Calculated properties

Compound	Space group	Functional	Calculated VBM–CBM gap [eV]
LiLa2AuO6	R-3	r²SCAN	2.5
B7Ca18F36N7	P3, no. 143	r²SCAN	5.0